one adsorbed Rh atom at a B-type step (triangular microfacet) of Rh(111) with an alternating Rh–Cu step edge / DFT (PBEsol) (remark: the adatom is metastable, as it's lower once it enters or rearranges the surface; the added element's arrangement is assumed) / distance to the nearest Rh atom at the step's foot 2.51 Å / net Bader charge at the bottom of the step -0.04 e / absolute Hirshfeld spin magnetic moment at the base of the step 0.00 μ_B